Simulation summary

HSE06+D3(BJ) predicts that interstitial O near the interface of amorphous HfO2 on monolayer WS2 (0.1 Å into the monolayer WS2 from interface 1, bonded to 1 S at charge 0, bonded to 1 H + 1 Hf at charge -2) (remark: one site in one model; the defect moves or rebonds away from this site; this method missed its lab check) has a trap level E$_{t}$(0/-2) measured from E$_{V}$ of the WS$_{2}$ monolayer of 1.07 eV, a (0/-2) transition level below the conduction band minimum of monolayer WS$_{2}$ of 1.00 eV, a Fermi level above the amorphous HfO$_{2}$ VBM at which charge states 0 and -2 have equal formation energy of 2.32 eV and an E$_{C}$ − E$_{t}$ (0/-2, a-HfO$_{2}$) of 3.23 eV.